interstitial La atom in hydrogenated amorphous carbon (a-C:H) containing 36 at.% H, in the 0 charge state, mean over the most stable site of each cell by r2SCAN (remark: the glass is a bond-switching model) → Bader charge of La 1.71 e, net spin moment 1 μB
interstitial La solute atom in hydrogen-containing amorphous silicon nitride (SiN:H, 20% H), in the 0 charge state, mean over the most stable site of each cell by r2SCAN (remark: the glass is a bond-switching model; charge or spin leaves the guest in some cells; the guest binds to a flaw of the glass in some cells) → Bader charge of La 1.70 e, net spin moment 1 μB
hexagonal La$_2$O$_3$ in P-3m1, no. 164, substitutional antimony impurity at the lanthanum site, net charge -2, at the O lattice position having 4 La atoms 2.37 to 2.45 Å away by r2SCAN → Bader charge of La (one atom 3.2 Å from the defect's centre) 2.03 e, Bader charge of O (one atom 3.3 Å from the defect's centre) -1.38 e, Bader charge of O (one atom 3.4 Å from the defect's centre) -1.38 e, Bader charge of O (one atom 3.5 Å from the defect's centre) -1.36 e, Bader charge of O (one atom 3.7 Å from the defect's centre) -1.40 e, Bader charge of O (mean over 2 atoms 3.8 Å from the defect's centre) -1.35 e
Ag in Fm-3m, no. 225, La substituting for Ag at the unstable stacking fault for 1/6[11-2] slip on (111) by r2SCAN → Bader charge of La (on the site nearest the fault plane) 1.45 e, distance from La to its nearest atom (on the site nearest the fault plane) 2.998 Å, Bader charge of La (far from the fault) 1.44 e, distance from La to its nearest atom (far from the fault) 3.017 Å, relaxation volume (far from the fault) 19.3 Å³
single La atom inserted into an organosilicate glass network (SiCOH) with a 2:3 ratio of methyl groups to Si atoms, in charge state +1, mean value across supercells by r2SCAN (remark: the glass is a bond-switching model; charge or spin leaves the guest in some cells; a saddle is unconfirmed) → Bader charge of La (at the transition state of migration) 2.14 e, net spin moment (at the transition state of migration) 0 μB, distance from La to its nearest atom (at the transition state of migration) 2.02 Å, strain energy of the glass (at the transition state of migration) 8.71 eV
La_i in a-SiCN:H ([H] = 39 at.%), in the +2 charge state, mean over the most stable site of each cell by r2SCAN (remark: the glass is a bond-switching model) → Bader charge of La 1.69 e, net spin moment 1 μB
additional La atom in organosilicate glass (SiCOH) containing one CH3 group for every three Si, in the +1 charge state, mean over the most stable site of each cell by r2SCAN (remark: the glass is a bond-switching model) → Bader charge of La 2.18 e, net spin moment 0 μB
interstitial La in amorphous ZrO$_2$, in the +3 charge state, mean over the most stable site of each cell by r2SCAN (remark: a learned potential made the glass) → Bader charge of La 2.20 e, net spin moment 0 μB
interstitial La in amorphous Ga$_2$O$_3$, in the +3 charge state, mean over the most stable site of each cell by r2SCAN (remark: a learned potential made the glass) → Bader charge of La 2.23 e, net spin moment 0 μB
interstitial La in amorphous W$_2$N, relaxed from the largest voids, site-averaged by r2SCAN (remark: a learned potential made the glass) → Bader charge of La (at the easiest hop's saddle) 1.54 e, Bader volume of La (at the easiest hop's saddle) 18.6 Å³, magnetic moment of La (at the easiest hop's saddle) 0.0 μB, distance from La to its nearest atom (at the easiest hop's saddle) 2.37 Å
an extra La atom in amorphous La2O3, charge +3, mean over cells by r2SCAN (remark: a learned potential made the glass) → Bader charge of La (at the start of migration) 2.07 e, net spin moment (at the start of migration) 0 μB, distance from La to its nearest atom (at the start of migration) 2.34 Å, strain energy of the glass (at the start of migration) 4.15 eV
Cu in Fm-3m, no. 225, La_Cu at the (111) CTB by r2SCAN → Bader charge of La (on the site nearest the fault plane) 1.11 e, distance from La to its nearest atom (on the site nearest the fault plane) 2.688 Å, Bader charge of La (far from the fault) 1.10 e, distance from La to its nearest atom (far from the fault) 2.686 Å, relaxation volume (far from the fault) 22.4 Å³